B2 InPd by PBEsol => maximum zone-centre phonon frequency ω_max of the modelled cell 174.7 cm⁻¹
Ag2F8LaSc [I4/mmm] by r2SCAN => mean atomic volume 14.2 Å^3/atom
C3GeSi4 [P-43m], +3% biaxial (001) strain at constant perpendicular cell length by r2SCAN => E(ε) − E(0) 26.33 meV per atom, avg. in-plane stress (+ = tension) 10.47 GPa
BiSe4Tl2Y [P2/m] by GW (G₀W₀@PBEsol) => calculated E_gap 0.98 eV
Ta4WRu [P4/mmm] by rMS-RPBEl => calculated E_gap 0.00 eV
InAl4P5 [R3m] by PBEsol => lowest zone-center optical phonon frequency (negative if imaginary) 48.82 cm⁻¹, orientationally averaged electronic relative permittivity εr,∞ 8.752, directionally averaged lattice thermal conductivity κL at 300 K 30.26 W/m-K, phonon thermal conductivity perpendicular to the c-axis at 300 K 39.10 W/m-K, average lattice thermal conductivity of the isotopically pure crystal at 300 K 30.30 W/m-K, static refractive index n(0) averaged over directions 2.958
AlCoPtTi [I-4m2] by HSE06 (remark: without LO-TO splitting) => highest-frequency Γ mode without LO–TO splitting 363 cm⁻¹
BeHg2Te3 [P3m1] by PBEsol => formation energy per atom -0.13 eV atom⁻¹
delafossite CuO2Y [R-3m], +0.8% isotropic strain within the (0001) plane by PET-OMAD-S+D3(BJ) (machine-learned potential) => E(ε) − E(0) 1.207 meV per atom, avg. in-plane stress (+ = tension) 1.605 GPa
BaCdO6RuSr [Cm] by AM05 => density of states within about 0.4 eV of the Fermi energy 0.422 states/eV per atom, electron spin polarization in an energy window around EF 67.16 %, maximum spin magnetic moment on a single atom 1.234 μB
Mg2AuAg [P4/mmm] by PET-OMAD-S (machine-learned potential) => lowest zone-center optical phonon frequency (negative if imaginary) 50.53 cm⁻¹
AuCs3K2Sb2 [R-3m], -1.2% isotropic strain within the (0001) plane by PBEsol+D3(BJ) => calculated lowest direct band-gap energy E_dir 1.378 eV
TaV3N4 [Cmm2] by HSE06 => density of states within about 0.2 eV of the Fermi energy 0.045 states/eV per atom
HfNbTe6Zr [P3m1], -1.6% isotropic strain within the (0001) plane by r²SCAN+rVV10 => mean atomic volume 28.8 Å^3/atom
ordered BeSe0.25Te0.75 [P-4m2], pressurized to 4 GPa by r2SCAN => lowest zone-center optical phonon frequency (negative if imaginary) 80.94 cm⁻¹, directionally averaged lattice thermal conductivity κL at 300 K 54.22 W/m-K, phonon thermal conductivity perpendicular to the c-axis at 300 K 59.30 W/m-K, c-axis phonon thermal conductivity κph at T = 300 K 44.04 W/m-K, average lattice thermal conductivity of the isotopically pure crystal at 300 K 82.98 W/m-K
Mg6HfO8 [Fm-3m] by r2SCAN => effective mass of electrons 0.38 m₀